[r2SCAN] CrFeB (Pnma): average QTAIM charge of Cr = 0.85 e, average QTAIM charge of Fe = 0.09 e, average QTAIM charge of B = -0.94 e
[r2SCAN] NbVIr2 (P4/mmm): volume per atom = 15 Å^3/atom
[r2SCAN] FeCo6Zn (P-6m2): average QTAIM atomic volume of Fe = 10.7 Å³, average QTAIM atomic volume of Co = 11.2 Å³, average QTAIM atomic volume of Zn = 11.1 Å³
[r2SCAN] Sc3MgPd4 (R-3m): bare conduction-electron plasma energy E_p = 5.78 eV, lowest bulk plasmon energy = 10.74 eV, −Re(ε)/Im(ε) at a wavelength of 633 nm = 0.89, solar absorptivity of the opaque material = 34 %, light transmittance τ_v of a 10 nm layer = 53 %, hyperbolic bandwidth = 0.00 eV